DFT results

Crystal, Space group, Case, Functional, E_ad of O using RPBE [eV], ΔE_OOH* (RPBE) [eV], DFT-RPBE adsorption energy of atomic oxygen minus that of OOH [eV]
Ni2Pt7, P-31m, (0001) surface, RPBE, 1.98, 4.22, -2.24